Simulation summary

compound, space group, theory, formation energy [eV per atom]
SiSSe, P21/c, SevenNet-l3i5+D3(BJ) (machine-learned potential), -0.58